r²SCAN+rVV10 predicts that Zr3TiO8 (P21/c) has an energy above competing phases of 35 meV/atom. a learned potential, harmonic, on a structure that the potential relaxed and DFT didn't gives Ti5Sn3 (P63/mcm) a lowest optical phonon at Γ (negative if imaginary) by a learned potential of 81 cm⁻¹, a highest phonon at Γ without the LO shift by a learned potential of 329 cm⁻¹, a lowest phonon among the waves that double the cell (negative if imaginary) by a learned potential of 49 cm⁻¹, a most imaginary phonon (negative, or 0 if there is none) by a learned potential of 0 cm⁻¹, a top of the phonon spectrum by a learned potential of 329 cm⁻¹ and a mean phonon frequency by a learned potential of 183 cm⁻¹. r2SCAN meta-GGA gives Al2Ge2O7 (C2/c, monoclinic) a bulk modulus of 121 GPa. DFT (PBEsol) gives LiGaTiGeO6 (R3, rhombohedral) a calculated band gap of 2.95 eV.